Computed values

Al4Sb3As in P-43m, #215, fluorine atom occupying an arsenic lattice site (F_As), an ordered alloy by DD-RSH-CAM → distance from the F atom to its nearest neighbour, Al (charge +2) 1.89 Å, displacement of the F atom from the lattice site (charge +2) 1.11 Å, distance from the F atom to its nearest neighbour, Al (charge 0) 1.88 Å, displacement of the F atom from the lattice site (charge 0) 1.38 Å, distance from the F atom to its nearest neighbour, Al (charge -2) 1.76 Å, displacement of the F atom from the lattice site (charge -2) 1.32 Å